Computed values

- Hf₅Ga₆ (space group Cmmm, No. 65): v2-sregTM near-Fermi-level density of states (DOS, window half-width ≈ 0.4 eV) 0.474 states/eV per atom
- IrCoCu₂Al₆ (space group P3m1, No. 156): PBEsol near-Fermi-level density of states (DOS, window half-width ≈ 0.4 eV) 0.289 states/eV per atom
- TiAl₃ (space group C2/m, No. 12), point defect Nb_Ti, 1 out of 9: r²SCAN near-Fermi-level density of states (DOS, window half-width ≈ 0.4 eV) 0.499 states/eV per atom
- LaMn₂BSi₂ (space group P4/mmm, No. 123), point defect Al_Si, 1 out of 8: PBEsol near-Fermi-level density of states (DOS, window half-width ≈ 0.4 eV) 0.592 states/eV per atom, spin polarization near the Fermi level -18.08 %, total spin magnetic moment of the cell 4.718 Bohr magnetons, largest on-site spin moment 0.653 Bohr magnetons
- Ta3MoAs4P4 (space group Cm): r²SCAN+SOC near-Fermi-level density of states (DOS, window half-width ≈ 0.4 eV) 0.279 states/eV per atom
- Ti₃AuC (space group Pm3̄m, No. 221), point defect Mg_Ti, 1 out of 21: PBEsol near-Fermi-level density of states (DOS, window half-width ≈ 0.4 eV) 0.660 states/eV per atom
- LaAl3Si (space group I4mm): LAK near-Fermi-level density of states (DOS, window half-width ≈ 0.4 eV) 0.406 states/eV per atom
- Al4HfZr2C6 (space group R3m), In substituting for Al (site 2 of 4), 1 in 16: mBEEF near-Fermi-level density of states (DOS, window half-width ≈ 0.4 eV) 0.131 states/eV per atom
- CuTiGe (space group I4/mmm), Al substituting for Ge, 1 in 18: SG4 near-Fermi-level density of states (DOS, window half-width ≈ 0.4 eV) 0.462 states/eV per atom
- InB4N4P (space group R3m), neutral N-on-P antisite, 40-atom cell: TASK near-Fermi-level density of states (DOS, window half-width ≈ 0.4 eV) 0.105 states/eV per atom
- Y₂Al₃Si₂ (space group C2/m, No. 12): r²SCAN+SOC near-Fermi-level density of states (DOS, window half-width ≈ 0.4 eV) 0.272 states/eV per atom
- Mg₆Bi₂N (space group Fm3̄m, No. 225), neutral point defect Mg_Bi, 36-atom simulation cell: HSE06 near-Fermi-level density of states (DOS, window half-width ≈ 0.4 eV) 0.146 states/eV per atom
- Y2RhSi3 (space group P63/mmc), Ta substituting for Y (next to 12 Si), 1 in 8: OFR2 near-Fermi-level density of states (DOS, window half-width ≈ 0.4 eV) 0.308 states/eV per atom
- Hf₅Co₂Pt (space group Fmmm, No. 69), point defect Pd_Pt, 1 out of 4: r²SCAN near-Fermi-level density of states (DOS, window half-width ≈ 0.4 eV) 0.976 states/eV per atom
- Nb₁₄VSn (space group P4/mmm, No. 123): HSE06 near-Fermi-level density of states (DOS, window half-width ≈ 0.4 eV) 0.909 states/eV per atom
- Hf3NbS8 (space group P-3m1), As substituting for S (site 3 of 4), 1 in 24: optB88-vdW near-Fermi-level density of states (DOS, window half-width ≈ 0.4 eV) 0.342 states/eV per atom
- MgScCo₄B₄ (space group P4/mmm, No. 123), point defect Ag_Mg, 1 out of 4: MS-B86bl near-Fermi-level density of states (DOS, window half-width ≈ 0.4 eV) 0.349 states/eV per atom
- LaCoBC (space group P4/nmm, No. 129), neutral point defect Cᵢ, 32-atom simulation cell: HSE06 near-Fermi-level density of states (DOS, window half-width ≈ 0.4 eV) 0.202 states/eV per atom, spin polarization near the Fermi level -7.84 %, total spin magnetic moment of the cell 9.984 Bohr magnetons, largest on-site spin moment 1.510 Bohr magnetons
- Fe3Al (space group P4/mmm), Cu substituting for Fe (next to 4 Al and 10 Fe), 1 in 24: PBEsol near-Fermi-level density of states (DOS, window half-width ≈ 0.4 eV) 0.986 states/eV per atom, spin polarization near the Fermi level -17.23 %, total spin magnetic moment of the cell 46.46 Bohr magnetons, largest on-site spin moment 2.419 Bohr magnetons
- WP2 (space group C2/m), Ag substituting for W, 16.7% Ag: WC near-Fermi-level density of states (DOS, window half-width ≈ 0.4 eV) 0.358 states/eV per atom
- La6PtZn5 (space group C2/m), neutral Zn interstitial, 36-atom cell: PBEsol near-Fermi-level density of states (DOS, window half-width ≈ 0.4 eV) 0.843 states/eV per atom
- TiV3O8 (space group P1), Al substituting for V (site 1 of 3), 1 in 9: LDA near-Fermi-level density of states (DOS, window half-width ≈ 0.4 eV) 0.389 states/eV per atom, spin polarization near the Fermi level 77.25 %, total spin magnetic moment of the cell 6.999 Bohr magnetons, largest on-site spin moment 1.127 Bohr magnetons
- MgTi₅Ni₆ (space group C2/m, No. 12), point defect Nb_Ti (site 2 of 3), 1 out of 10: HSE06 near-Fermi-level density of states (DOS, window half-width ≈ 0.4 eV) 0.572 states/eV per atom
- Rh, point defect Sc_Rh, 1 out of 27: r²SCAN near-Fermi-level density of states (DOS, window half-width ≈ 0.4 eV) 1.285 states/eV per atom